Simulation summary

- K2RbCsS2 in P4mm: r²SCAN (remark: without LO-TO splitting) highest optical phonon frequency at Γ 193 1/cm
- TlIrHfMg in F-43m: GGA-PBEsol (remark: without LO-TO splitting) highest optical phonon frequency at Γ 276 1/cm
- IrHfCa in P4/nmm: PET-OMat-S (machine-learned potential) mean atomic volume 24.7 Å3/atom
- ZnCdMg6 in I4/mmm: r²SCAN formation energy -0.02 eV per atom